Computed values

| Formula | Space group | System | Theory | Remark | Result |
|---|---|---|---|---|---|
| TaNb2N3 | Amm2 | W substituting for Ta, 20% W | DFT-PBE | - | average DOS within approximately ±0.4 eV of the Fermi level 0.090 states/eV per atom |
| Ag2As2S3Te3 | Cm, no. 8 | - | DFT (LDA) | - | average DOS within approximately ±0.4 eV of the Fermi level 0.353 states/eV per atom |
| NiAs-type CrTe | P63/mmc, no. 194 | (11-20)-oriented surface, slab thickness = 8.3 Å | WC | - | average DOS within approximately ±0.4 eV of the Fermi level 0.443 states/eV per atom; spin polarisation near the Fermi level 81.33 %; largest local magnetic moment (spin contribution) 4.214 μB |
| GeSbScTe4 | R3m, no. 160 | neutral Te-site vacancy (next to 3 Sb and 3 Sc), supercell of 28 atoms | rVV10 | doubtful | average DOS within approximately ±0.4 eV of the Fermi level 0.299 states/eV per atom |